Calculated properties

[r2SCAN] Ti3BeP2 (Pnma): net magnetization = 0.0 μB per atom
[r2SCAN] ZnMo24W7 (Fm-3m): shear modulus = 127 GPa, modulus of elasticity = 331 GPa
[r2SCAN] Sn3CuSr (Cmmm): heat of formation = -0.4 eV atom⁻¹
[r2SCAN] AlGaHgO4(110) surface (Imma): E_ads of intact H2O with the calculation's own functional = -0.83 eV
[r²SCAN+rVV10] InY4Te3 (Pm-3m): atomic volume = 29 A^3/atom
[r²SCAN, against HSE06's band edges] GaZn3AgS5 (P1), Bi replacing S: donor ionisation energy (EC − ED) = 1.89 eV, acceptor charge transition level referenced to the VBM = 1.49 eV, deepest defect level measured from the nearest band edge = 1.37 eV
[r2SCAN] GaNiLa2Si2 (Imm2): density = 5.94 g/cm3, formation energy ΔEcp relative to the most competing phases = 43 meV per atom, cohesive energy = 4.91 eV atom⁻¹, N(EF) = 0.49 per eV per atom
[HSE06] NdTlSe2 (R-3m): atomic volume = 31 A^3/atom